| crystal | symmetry | functional | net magnetic moment [μB/atom] |
|---|---|---|---|
| NbCrCo2 intermetallic | P4/mmm, no. 123 | r2SCAN meta-GGA | 0.00 |
| MgGeO3 | C2221, no. 20 | r2SCAN meta-GGA | 0.00 |